Task: estimate the r2SCAN ΔSCF on r2SCAN+rVV10 geometries result for a Cl atom (bonded to Al of the surface) of reacted BCl3 (split into BCl2 (on O) and Cl (on Al)) on hydroxylated α-Al2O3(0001) surface with 5.1 terminal and 5.1 bridging OH groups per nm² (surface coverage 0.73 nm⁻²) (remark: not checked against measurements; other products may be lower).
Answer: EB(Cl 2p3/2) − EB(Cl 2p3/2, Cl bonded to B in BCl3 gas) -2.37 eV, initial-state contribution to the Cl 2p3/2 core-level shift relative to Cl bonded to B in gas-phase BCl3 -1.39 eV and final-state component ΔE_final of the Cl 2p3/2 shift from Cl bonded to B in BCl3 gas -0.98 eV

Q: What does r2SCAN on HSE06 geometries give for a Hf–C defect pair (HfZr–CO) in monoclinic ZrO2 (P21/c, no. 14) (charge -1, spin 1/2, on the O site with 4 Zr at a mean 2.21 Å, about C1 symmetry, nucleus: Zr with 6 O at 2.06 to 2.33 Å and 1 C at 2.19 Å, 2.19 Å from the atom with the most spin) (remark: this charge is never the stable one; the isotropic part is numerically unsure by about 3 MHz; the isotropic part lacks core polarization; in a test radical the isotropic part was over 25% off the all-electron value)?
A: The ⁹¹Zr Fermi contact term A_iso is -30.8 MHz.

Task: estimate the r2SCAN+rVV10 result for the band of the O-H stretch of OH bonded to Ge (3 modes per cell) at the reacting site before the step O-H* + MoO2Cl2 → O-MoO2Cl* + HCl on OH/H-terminated Ge(100)-(2×1) (one of each per dimer, all OH on the same side of the dimer row) (in-plane cell area of 1.3 nm²) (remark: not checked against measurements).
Answer: out-of-plane IR intensity per cell 50 km/mol

Task: estimate the ωB97M-V/C-PCM//B3LYP-D4 result for cleavage of the Si-C bond in SiF3-C6H5 by aqueous F⁻, a cluster model for as-deposited and plasma-treated low-k dielectrics (3 additional explicit water molecules, 1 M etchant, associative mechanism) (remark: this method missed its lab check; the change with temperature is unreliable).
Answer: per-bond log10 TST rate (rate in s⁻¹) for 1 M etchant at T = 80 °C -3.9

Q: What does DFT (r2SCAN) give for interstitial Cu at the Cd core of the Frank partial of interstitial type in CdTe (F-43m) (Burgers vector 1/3⟨111⟩, line along ⟨110⟩, fault plane (111), lowest core structure found, one defect per 18.5 Å of line)?
A: The nearest-neighbour distance of Cu in the bulk, charge state +1 is 2.64 Å and the Löwdin charge of Cu in the bulk, charge state +1 is 0.50 e.

Q: What does ωB97X-D3(BJ) give for the gas-phase TS for protolytic formation of TaF2I3 from TaF3I2 and HI with release of HF (on the singlet potential energy surface)?
A: The forming H–F bond length is 1.27 Å and the Mayer bond order between the bond-forming H and F atoms is 0.30.

Task: estimate the DFT (r2SCAN) result for interstitially incorporated C close to where the SiO2 film meets the 4H-SiC(11-20) substrate (in SiO2 (amorphous), d = 4.6 Å from interface 2, bonded neighbours 1 O + 1 Si and 1 O + 2 Si in charge states +2 and -2, respectively) (remark: one site in one model; includes a wider rearrangement of the stack; its rebonding leaves an atom further out short of a bond; not converged with the cell's size; the same calculation in HSE06 missed its lab check).
Answer: U_eff = E(q+1) + E(q−1) − 2E(q) at q = +1 -1.02 eV

Q: What does harmonic transition-state theory on r2SCAN+rVV10//rev-vdW-DF2 give for CH3C(CH3)NCH* dissociation to CH3C(CH3)N* + CH* on NiAl(100)-Al (remark: the same calculation in rev-vdW-DF2 missed its lab check on barriers; a structure isn't fully relaxed)?
A: The log10(k1/s⁻¹), forward step, T = 200 °C is 6.4, the log10(k1/s⁻¹), forward step, T = 300 °C is 7.7, the log10(k1/s⁻¹), forward step, T = 400 °C is 8.7 and the log10(k_rev/s⁻¹) at 300 °C, per site at unit coverages is -3.5.

Q: What does ωB97M-V//ωB97X-D3(BJ) give for the metathesis reaction NiCl2 + SiH2I2 → NiClI + SiH2ClI in the gas phase (remark: not checked against measurements)?
A: The enthalpy change from reactants to products at 298 K is -31.0 kJ mol⁻¹, the ΔG of reaction at 100 °C and 1 bar is -35.1 kJ mol⁻¹, the ΔG of reaction at 200 °C and 1 bar is -36.2 kJ mol⁻¹, the ΔG of reaction at 300 °C and 1 bar is -37.3 kJ mol⁻¹ and the ΔG of reaction at 400 °C and 1 bar is -38.4 kJ mol⁻¹.

Task: estimate the DFT (LDA) result for a non-inverted GaSe bilayer with AbbA AbbA stacking (sites lettered from the bottom, anions in capitals) (with +2% biaxial strain applied, stacking notation starts at the bottom, capitals mark anions) (remark: not checked against measurements).
Answer: relative stacking energy (AbbA BccB set to zero) 66.30 meV per unit cell and interlayer distance between facing atomic planes 3.830 Å

Q: What does LAK on r2SCAN geometries give for an In atom (bonded to 5 O at 1.99 to 2.30 Å) in amorphous In-Ga-Zn oxide (In:Ga:Zn = 1:2:1) (defect-free, quenched sample 8) (remark: such values missed their lab check, which had only other elements; a learned potential made the glass; the sign means little, as η is near 1)?
A: The ¹¹⁵In quadrupole coupling C_Q (eQV_zz/h) is -300 MHz.

Q: What does hybrid DFT (HSE06) give for F on O's site next to Zr on Hf's site in monoclinic HfO2 (P21/c) (in its lowest form at each charge) (remark: its two charges lie on unlike sites or axes; not checked against measurements)?
A: The (+/0) donor level above the valence band is 5.19 eV, the dε(+1/0)/dP, referenced to the VBM is 14 meV/GPa and the rate of change with pressure of EC − ET for the (+1/0) level is -13 meV/GPa.

Task: estimate the PBEsol on r2SCAN geometries result for interstitial V in amorphous Ti42Si8N50 (atom relaxed after insertion at the largest voids, unweighted mean over sites) (remark: the same calculation in r2SCAN missed its lab check; a learned potential made the glass; single hops understate the barrier to diffusion).
Answer: lowest single-hop migration barrier 1.59 eV and E_sol(TS) of the lowest-barrier hop, ref. bulk V 0.74 eV

Task: estimate the ωB97X-D3(BJ) result for the gas-phase ligand exchange W((CH3)3CN)2(N(CH3)2)2 + BH3 → WH((CH3)3CN)2(N(CH3)2) + BH2N(CH3)2.
Answer: singlet TS entropy with respect to the isolated reactants (step 2 of 2, 298 K, 1 bar) -176.5 J/(mol K) and vibrational zero-point term in H(TS) − H(separated reactants) for elementary step 2 of 2 along the singlet route 16.4 kJ mol⁻¹

Q: What does DD-RSH-CAM give for Bi on Se's site in Ge4SeS3 (P-1) (an ordered alloy) (remark: this method missed its lab check)?
A: The highest thermodynamically stable charge state is 1 e and the lowest stable charge state q is -1 e.

Q: What does DFT-PBEsol give for Si substituting for Ru at the coincidence interface of RuAl(110) with Si-terminated 3C-SiC(111) (area per solute 1.64 nm², supercell with 13:20 surface cells, rotation angle 16.1°, in-plane strains in SiC of 0.8% and -1.3%) (remark: not checked against measurements; an idealized interface, with no sites tried inside the SiC)?
A: The energy of the solute at its most stable segregation site minus that on a substitutional site in bulk RuAl is -0.67 eV.

Task: estimate the HISS result for Ta on Hf's site next to interstitial H in HfZrO4 (Pc) (net spin 0 μB at charge -2 and 1 μB at charge -3) (remark: the host also self-traps holes; such values missed their lab check).
Answer: emission FWHM at 0 K for hole capture in charge state -3 0.48 eV

Q: What does hybrid DFT (HSE06) give for an Y–La defect pair (YZr–LaZr) in zircon (ZrSiO4) (charge 0, spin 1, about C1 symmetry, nucleus: La with 8 O at 2.30 to 2.48 Å, part of the defect, 4.85 Å from the atom with the most spin) (remark: the defect's images may have set the spin's place)?
A: The net unpaired spin inside the atomic Voronoi polyhedron is 0.015 electrons, the s-orbital spin population in the atom's PAW sphere is 0.002 electrons, the p-orbital spin population in the atom's PAW sphere is 0.016 electrons, the d-projected spin magnetization within the atom's PAW sphere is -0.003 electrons and the f-electron spin density integrated over the atomic PAW sphere is 0.001 electrons.

Q: What does ωB97M-V//ωB97X-D3(BJ) give for the gas-phase protolysis Ti(CH3)2Cp2 + CH3OH → Ti(CH3O)(CH3)Cp2 + CH4?
A: The Eckart κ(T) for the highest transition state at T = 100 °C is 1.7, the Eckart κ(T) for the highest transition state at T = 200 °C is 1.4, the Eckart κ(T) for the highest transition state at T = 300 °C is 1.2 and the Eckart κ(T) for the highest transition state at T = 400 °C is 1.2.

Q: What does binary-encounter-Bethe (BEB) theory on G0W0 levels//ωB97X-D3(BJ) give for gaseous AlMe2(OH) (name: hydroxodimethylaluminium) (remark: not checked against measurements)?
A: The electron ionization (EI) cross-section peak energy is 72 eV.

Q: What does LDA on rescaled PBEsol geometries give for the (6-1-50) surface of Co (P63/mmc) (unreconstructed, terrace ending in a close pair of planes, vicinal to (10-10), lowest-energy edge termination in PBEsol, whose least coordinated atom is Co with 7 neighbours) (remark: not checked against measurements)?
A: The surface energy σ is 3.12 J/m2.
Experiment gives Co (Fm-3m) a mean surface energy of 2.282 J/m² (high temperature, near melting point).

Q: What does PBEsol on HSE06 geometries give for a Cd–Cd defect pair (CdGa–CdGa) in cubic GaP (charge -1, spin 1/2, about C2v symmetry, nucleus: Ga with 4 P at 2.30 to 2.37 Å, 2.3 Å from the atom with the most spin, mean of 2 alike) (remark: the isotropic part lacks core polarization)?
A: The A_iso(⁶⁹Ga) is -25.0 MHz and the Ga-69 dipolar hyperfine constant A_dip (A∥ = A_iso + 2A_dip) is -0.90 MHz.

Task: estimate the DD-RSH-CAM result for a Cl-on-Sb substitution (ClSb) in ordered AlSb0.75As0.25 (P-43m, no. 215) (atomically ordered alloy).
Answer: highest thermodynamically stable charge state 2 e and lowest stable charge state q 0.00 e

Task: estimate the BEEF-vdW on rev-vdW-DF2 geometries result for an ordered monolayer of the amine C12H27N (R-NH2 → RNH2*, R = dodecyl) on pristine (110) face of RuO2 (3.4 molecules per square nanometre, with 2 in the computational cell) (remark: this kind of calculation missed its lab check; r2SCAN+rVV10's magnetism here may be an artefact; such changes were mostly too negative; without spin, though the layer may be magnetic).
Answer: ΔWF upon coating -1.87 eV

Q: What does ωB97M-V/SMD//B3LYP-D4 give for the second transition state in the aqueous cleavage of the Ge-O bond of Ge(OGeH3)2(OH)-OGeH3 (a cluster model of GeO2) by acid hydrolysis with H3O⁺ (3 further explicit waters, etchant at 1 mol/L, associative path; at this point: H transfer)?
A: The Wiberg bond index of the Ge–O bond to the leaving group is 0.76, the charge of the central Ge in Knizia's intrinsic atomic orbital scheme is 1.73 e and the q_IAO(leaving O) is -0.91 e.

Task: estimate the hybrid DFT (HSE06) result for a Ga vacancy near the interface of SiO2 on the polar faces of Al0.25Ga0.75N (5.8 Å into the Al0.25Ga0.75N from interface 1, the metal face, (0001), of Al0.25Ga0.75N against SiO2, at a site bonded to 4 N) (remark: one site in one model; shallow levels aren't counted; the defect moves or rebonds away from this site; a broken-symmetry spin state).
Answer: charge state with minimum formation energy at the Al0.25Ga0.75N VBM 4 e and stable charge state at the CBM of Al0.25Ga0.75N -3 e

Task: estimate the DFT (r2SCAN) result for a N-on-O substitution (NO) in HfSiO4 (I41/amd, no. 141) (net spin moment: 0 μB for charge +1, 1 μB for charge 0) (remark: one charge is never the lowest (negative U); the same atoms are lower as another defect; the spin is unsure; a lower electronic state was found; such energies were too low in their lab check).
Answer: vertical transition energy for radiative electron capture, initial charge state +1 1.01 eV and vertical optical ionization energy, hole to the valence band, initial charge state +1 4.99 eV

Q: What does LAK on r2SCAN geometries give for an O atom (bonded to 3 In; 2.71 Å from the defect) at interstitial H (charge +1; as a hydroxyl; nearest metals In at 2.6 Å, In at 2.7 Å, In at 2.7 Å, In at 2.8 Å and In at 2.8 Å) in amorphous In-Zn-O with In:Zn = 5:1 (remark: such values missed their lab check; a learned potential made the glass)?
A: The C_Q(¹⁷O) is 2.86 MHz.

Q: What does ωB97M-V/SMD//B3LYP-D4 give for Si–N bond cleavage by aqueous OH⁻ in the silicon nitride cluster model Si(OH)3-NHSiH3 (6 additional explicit water molecules, 1 M etchant, associative mechanism) (remark: this method missed its lab check)?
A: The Gibbs free energy of association of the separated reactants into the reactant complex at 25 °C is -21.3 kJ mol⁻¹, the ΔG_TS1 vs. isolated reactants (Si–O bond making plus 2 H transfers, T = 25 °C) is 42.3 kJ mol⁻¹, the free energy of intermediate 1 (adduct) at 25 °C with respect to the separated reactants is 12.6 kJ mol⁻¹, the relative Gibbs energy of TS2 (2 H transfers, 25 °C, separated reactants = 0) is 38.3 kJ mol⁻¹, the Gibbs free energy of the second intermediate (adduct) relative to the separated reactants at 25 °C is 11.3 kJ mol⁻¹ and the relative Gibbs energy of the post-reaction complex (25 °C, separated reactants as zero) is -48.0 kJ mol⁻¹.

Q: What does r2SCAN on r2SCAN+rVV10 geometries give for Sb-substituted 2H-WSe2 (P63/mmc, 6.25% of the Se sublattice, 2.0×10²¹ dopants/cm³) (layered bulk crystal, periodic neutral dopants, pristine r2SCAN+rVV10 cell, no SOC) (remark: not checked against measurements)?
A: The doping-induced shift of the lowest level of the split conduction band edge (minority spin) is 0.028 eV, the spectral weight of the lowest minority-spin CBM-derived level is 83 %, the doping-induced shift of the second-lowest level of the split conduction band edge (minority spin) is 0.157 eV and the spectral weight of the 2nd-lowest sublevel of the split CB edge for minority spin is 8 %.

Task: estimate the DFT (r2SCAN) result for an O atom (bonded to 3 Ga; 2.96 Å from the defect) at an O vacancy (charge 0; the missing O was bonded to 3 Ga; nearest metals Ga at 1.4 Å, Ga at 1.7 Å, Ga at 2.4 Å, Ga at 3.5 Å and In at 3.6 Å) in non-crystalline In–Ga–Zn oxide with [In]:[Ga]:[Zn] = 1:4:1 (remark: not checked against measurements; a learned potential made the glass; with the core hole its sign may differ).
Answer: O 1s binding energy shift without final-state effects, relative to the O average in the defect-free film -0.01 eV and ΔEB(O 1s, initial state) with respect to the same site in the defect-free cell -0.20 eV

Task: estimate the PBEsol on r2SCAN geometries result for vacancy-mediated migration of Y in Ti2AlC (P63/mmc, no. 194) (substitutional on the Al site, paired with V_Al) (remark: not checked against measurements).
Answer: vacancy–solute binding energy, positive for attraction -0.02 eV